Q: What does HSE06+D3 give for C5H9NO6S (P-1) (uniaxially strained by +3% along [001])?
A: The theoretical energy band gap is 4.61 eV.

Task: estimate the hybrid DFT (HSE06) result for W5Cu (C2/m).
Answer: average volume per atom 15.5 Å^3/atom

Task: estimate the DFT (LDA) result for Sc2Se3 (Fddd) (+2% biaxial strain in the (001) plane, other dimensions held).
Answer: theoretical energy band gap 0.61 eV
In experiments on unstrained Sc2Se3 (Fddd), the band gap is 2.13 eV.

Task: estimate the optB88-vdW result for Nb4B2SnSe (P-6m2).
Answer: average DOS within approximately ±0.2 eV of the Fermi level 0.390 states/eV per atom

Q: What does DFT-PBEsol give for Ag2CoSiTe4 (I-42m) ((001)-plane biaxial strain: +1.6%)?
A: The magnetization M is 0.24 Bohr magnetons per atom.

Task: estimate the vdW-DF2 result for Pb3SeTe2 (C2/c) (remark: doubtful: it includes the strain energy of another functional's geometry).
Answer: enthalpy of formation -0.47 eV per atom

Q: What does SOGGA give for Ca4AgSnN2 (Amm2) (remark: doubtful: it includes the strain energy of another functional's geometry)?
A: The enthalpy of formation is -0.71 eV per atom.

Task: estimate the MACE-MPA-0 (machine-learned potential) result for sodium orthoantimonate (Na3SbO4) (P-43n).
Answer: incompressibility 46 GPa

Task: estimate the MACE-MPA-0 (machine-learned potential) result for Pd4Cu3Ge (I4/mmm).
Answer: elastic modulus C11 234.9 GPa, elastic modulus C12 64.88 GPa, elastic modulus C13 146.5 GPa, elastic modulus C33 157.1 GPa and elastic modulus C44 73.55 GPa

Task: estimate the TM result for Hf3Ti3CoSeS (P-6) ((0001)-plane biaxial strain: -0.8%).
Answer: average DOS within approximately ±0.2 eV of the Fermi level 0.625 states/eV per atom

Task: estimate the hybrid DFT (HSE06) result for copper(II) sulfate (CuSO4) (C2/c).
Answer: maximum site-projected spin moment 0.765 μB and median energy of optical excitations 12.60 eV
As measured, CuSO4 (Pnma) has an ordered moment of 0.83 μB (for Cu, 4.2 K).

Q: What does DFT-PBEsol give for KSrSiO3F (P-6m2) (lattice fixed to that of KSrCO3F) (remark: without LO-TO splitting)?
A: The highest phonon wavenumber at q = 0 (without LO–TO splitting) is 1182 1/cm.

Task: estimate the rVV10 result for ZrPt4Se8Te2 (P3m1) (lattice fixed to that of VPt4Se8Te2).
Answer: theoretical energy band gap 0.00 eV

Q: What does DFT-PBEsol give for ZrPt6Ag (P4/mmm)?
A: The incompressibility is 243 GPa.

Q: What does HSE06+D3(BJ) give for PdNS2F6 (Cmmm) (remark: doubtful: it includes the strain energy of another functional's geometry)?
A: The enthalpy of formation is -0.75 eV per atom.

Q: What does DFT (r2SCAN) give for Hf3WCo2Ge3 (Amm2)?
A: The incompressibility is 186 GPa.

Q: What does PET-MAD-S 1.6 (machine-learned potential) give for MgCdHg2Se4 (P-1) (+2.4% biaxial strain in (010), no Poisson relaxation)?
A: The energy relative to the unstrained structure is 4.650 meV per atom and the mean in-plane stress σ_∥ (positive = tensile) is 1.058 GPa.

Q: What does DFT (r2SCAN) give for Y2Cu4As5 (I4/mmm)?
A: The average volume per atom is 17.8 Å^3/atom.

Task: estimate the DFT (r2SCAN) result for NaAl2TaO6 (R-3).
Answer: reciprocal of the direction-averaged inverse hole effective mass 2.396 m_e

Q: What does EAM (force field) give for PtAl5 (P-3m1) (remark: doubtful: it relaxed to a cell whose proportions differ from the given one's by over 8%)?
A: The elastic modulus C44 is 33.19 GPa, the Poisson's ratio (Voigt–Reuss–Hill average) is 0.328, the longitudinal wave velocity of the polycrystalline aggregate is 4.966 km/s, the transverse acoustic velocity v_T in polycrystalline form is 2.511 km/s and the Debye temperature Θ_D from the average sound velocity is 333.0 K.

Task: estimate the DFT (r2SCAN) result for SrTaO3 (I4/mcm) (+0.5% uniaxial strain along [110]).
Answer: average DOS within approximately ±0.2 eV of the Fermi level 0.243 states/eV per atom, energy relative to the unstrained structure 0.279 meV per atom and stress along the uniaxial loading direction (positive for tension) 1.585 GPa

Q: What does DFT-PBEsol give for MgInCl5 (Immm)?
A: The lowest optical phonon frequency at Γ (imaginary shown as negative) is -97.40 1/cm.

Q: What does N12 give for LaYNi2Ge4 (Amm2) (+1.5% biaxial strain in the (001) plane, other dimensions held)?
A: The theoretical energy band gap is 0.00 eV.

Q: What does DFT (r2SCAN) give for LuGaB2O6 (R-3) ((0001)-plane biaxial strain: -1.5%)?
A: The average volume per atom is 9.8 Å^3/atom.